First-principles data

With HISS, we obtain for Ga on Al's site near the interface of amorphous Al2O3 on amorphous InGa3Zn2O8 (4.8 Å into the amorphous Al2O3 from interface 2, at a site bonded to 5 O, Fermi level at the VBM of amorphous InGa3Zn2O8, against α-Ga and fcc Al) (remark: one site in one model; a hybrid's energy for a metal is a doubtful reference; not checked against measurements) a ΔH_f (q = 0) of 2.96 eV.
With r²SCAN+rVV10//rev-vdW-DF2, we obtain for CH2CHCH2/Ni2Al3(10-11) (Al-terminated) (remark: the same calculation in rev-vdW-DF2 missed its lab check) a formation energy w.r.t. CH4(g) + H2(g) of 1.92 eV.
With HISS, we obtain for oxygen interstitial near the heterointerface of an amorphous ZrO2 film on amorphous Al2O3 (2.7 Å inside amorphous ZrO2 from interface 1, 1×Al + 1×O bonding in charge state +2, 3×Al in charge state -2, Fermi level at VBM(a-ZrO2), μ referenced to gas-phase O2) (remark: one site in one model; the defect moves or rebonds away from this site; not checked against measurements) a ΔH_f (q = 0) of 0.81 eV.
Calculations on CH3NCCH on the θ-CuAl2(101) surface terminated by Al and Cu with r²SCAN+rVV10//rev-vdW-DF2 (remark: the same calculation in rev-vdW-DF2 missed its lab check) yield a ΔE_f (vs. CH4(g), NH3(g), H2(g)) of 4.06 eV.
Calculations on substitutional N on an O site near the amorphous SiO2/amorphous InGaZnO4 interface (5.5 Å into the amorphous SiO2 from interface 1, at a site bonded to 2 Si, Fermi level at the VBM of amorphous InGaZnO4, against N2 molecules and O2 molecules) with DFT-r2SCAN (remark: one site in one model; not checked against measurements) yield a ΔH_f (q = +1) of 5.27 eV, a ΔH_f (q = 0) of 5.30 eV and a ΔH_f (q = -1) of 7.26 eV.
Calculations on atomic H adsorbed on Ru(10-15) precovered with 1.2 chd per nm² (1.69 nm² cell, chd: 1,3-cyclohexadiene) with optB88-vdW//rev-vdW-DF2 (remark: the same calculation in rev-vdW-DF2 missed its lab check on clean surfaces) yield a ΔE_form, H2(g) reference of -0.57 eV.
Calculations on SiH3SiH2SiH2 adsorbed on Ni/Si-terminated NiSi(111) precovered with 1.3 iPr-amd per nm² (1.54 nm² cell, iPr-amd: N,N'-diisopropylacetamidinate) with optB88-vdW//rev-vdW-DF2 (remark: the same calculation in rev-vdW-DF2 missed its lab check on clean surfaces) yield a formation energy w.r.t. SiH4(g) + H2(g) of -0.98 eV.
With r²SCAN+rVV10//rev-vdW-DF2, we obtain for PH2(ads) on the mixed Mo–Si termination of tetragonal MoSi2(110) (remark: the same calculation in rev-vdW-DF2 missed its lab check) a formation energy w.r.t. PH3(g) + H2(g) of -1.26 eV.